First-principles data

compound & symmetry & case & functional & result \\
\hline
monoclinic B$_{12}$GeC$_2$ & Cm & +1.2% uniaxial strain along [001] & DFT-PBEsol & energy relative to the unstrained cell 1.564 meV/atom; uniaxial stress, positive in tension 5.561 GPa \\
rhombohedral NbTaLi$_2$O$_6$ & R$\bar{3}$ & -1% biaxial strain in the (0001) plane & PET-OMat-S (machine-learned potential) & energy relative to the unstrained cell 1.629 meV/atom; mean in-plane stress, positive in tension -2.462 GPa \\
orthorhombic AuTe2I & Pmma, orthorhombic & +1.5% biaxial strain in the (010) plane & MACE-MPA-0 (machine-learned potential) & energy relative to the unstrained cell 1.281 meV/atom; mean in-plane stress, positive in tension 0.388 GPa \\
Ge3Si5 & Amm2 & +4.5% biaxial strain in the (001) plane, other dimensions held & Tersoff (force field) & energy relative to the unstrained cell 48.91 meV/atom; mean in-plane stress, positive in tension 7.568 GPa \\
zircon-type ScPO$_4$ & I4$_1$/amd & -0.75% uniaxial strain along [110] & PET-MAD-S 1.6 (machine-learned potential) & energy relative to the unstrained cell 0.191 meV/atom; uniaxial stress, positive in tension -0.806 GPa \\
B2O3 & R-3c & +3% biaxial strain in the (0001) plane, other dimensions held & r2SCAN+rVV10 & energy relative to the unstrained cell 17.54 meV/atom; mean in-plane stress, positive in tension 9.751 GPa \\
Sc2InGaO6 & R3 & -1.2% uniaxial strain along [11-20] & DFT-PBEsol & energy relative to the unstrained cell 1.155 meV/atom; uniaxial stress, positive in tension -2.506 GPa \\
Pd3P2S8 & P-3m1 & -0.5% biaxial strain in the (0001) plane & PET-OMat-S+D3(BJ) (machine-learned potential) & energy relative to the unstrained cell 0.100 meV/atom; mean in-plane stress, positive in tension -0.151 GPa \\
cubic SnTl$_2$Cl$_6$ & Fm$\bar{3}$m & +1.6% biaxial strain in the (110) plane & DFT-r2SCAN & energy relative to the unstrained cell 1.502 meV/atom; mean in-plane stress, positive in tension 0.517 GPa \\
TiWCo4 & F-43m & +0.75% biaxial strain in the (111) plane & EAM (force field) & energy relative to the unstrained cell 1.469 meV/atom; mean in-plane stress, positive in tension 2.399 GPa \\
pyrite-type MgTe$_2$ & Pa$\bar{3}$ & +1.5% biaxial strain in the (111) plane, other dimensions held & PET-OMat-S+D3(BJ) (machine-learned potential) & energy relative to the unstrained cell 4.131 meV/atom; mean in-plane stress, positive in tension 1.484 GPa \\
InBi & F-43m & -0.8% biaxial strain in the (110) plane & DFT-PBE & energy relative to the unstrained cell 0.762 meV/atom; mean in-plane stress, positive in tension -0.402 GPa \\
monoclinic SnAl$_2$Ga$_2$O$_8$ & C2/m & +2% biaxial strain in the (100) plane & PET-OMat-S (machine-learned potential) & energy relative to the unstrained cell 8.626 meV/atom; mean in-plane stress, positive in tension 5.967 GPa \\
rhombohedral Sn$_2$ZnHgO$_6$ & R3 & +1.2% biaxial strain in the (0001) plane & DFT-PBE & energy relative to the unstrained cell 3.088 meV/atom; mean in-plane stress, positive in tension 3.457 GPa \\
tetragonal Ti$_2$ZrPb$_3$O$_9$ & P4mm & +2.25% biaxial strain in the (001) plane, other dimensions held & MACE-MPA-0 (machine-learned potential) & energy relative to the unstrained cell 10.68 meV/atom; mean in-plane stress, positive in tension 4.858 GPa \\
tetragonal InSc$_2$YN$_4$ & P4mm & -2.25% biaxial strain in the (001) plane & DFT-PBE & energy relative to the unstrained cell 13.09 meV/atom; mean in-plane stress, positive in tension -7.258 GPa \\